r2SCAN+SOC run on Ba₂MgAgAl₄ (space group C2/m), uniaxial strain ε = -1.6% along [010] finished: electronic DOS in a window of about ±0.2 eV centered on the Fermi energy = 0.581 states/eV per atom
WC run on Ta₂Au₂C (space group R3̄m) finished: electronic DOS in a window of about ±0.2 eV centered on the Fermi energy = 0.484 states/eV per atom